First-principles data

1. bare (10-10) surface of AlN, ordered monolayer of the alcohol C8H18O (R-OH → RO* + H*, R = octyl, H* on a surface anion), grafting density 3.24 molecules/nm², 1 per simulation cell: rev-vdW-DF2 number of gauche torsions along the tails, Ng 0 per cell, average number of bonds formed with the substrate 1 per molecule, adsorbate–surface O–Al bond length 1.75 Å
2. bare (10-10) surface of GaN, ordered monolayer of the thiol C6H5F9S (R-SH → RS* + H*, R = 1H,1H,2H,2H-perfluorohexyl, H* on a surface anion), grafting density 2.43 molecules/nm², 2 per simulation cell: rev-vdW-DF2 number of gauche torsions along the tails, Ng 0 per cell, average number of bonds formed with the substrate 2 per molecule, mean d(S_mol–Ga_surf) 2.51 Å